First-principles data

Te2Se in P63mc
functional: rev-vdW-DF2
E_f: 0.0 eV/atom

NiSn2Sb in I-42d
functional: r2SCAN+rVV10
net magnetization: 0.0 μ_B/atom

W2AlB2 in Pmmn
functional: r²SCAN
ρ: 12.51 g/cm^3
formation energy with respect to competing phases: 9 meV atom⁻¹
cohesive energy: 6.72 eV/atom
DOS at the Fermi level: 0.23 per eV per atom

LaCuSb2 in P4/nmm, (201) facet
functional: r2SCAN+rVV10
surface energy: 1.0 J/m2

BaAl2O(BO3)2 in R32, (0001) facet
functional: r²SCAN
remark: may be polar
surface energy: 2.2 J/m2

Er6NiI10 in P-1
functional: r2SCAN+rVV10
E_f: -1.4 eV/atom

Mg7Cd5O12 in P-3m1, gap: HSE06, wavelength: 589, thickness: 500
functional: an independent-particle absorption spectrum (r2SCAN, shifted to HSE06's gap)
computed absorption onset offset E_onset − E_g: 0.92 eV
index of refraction n for 589 nm light: 2.08
optical anisotropy Δn (589 nm): 0.041

LiTl2CeF6 in Fm-3m
functional: r2SCAN+U
E_f: -3.1 eV/atom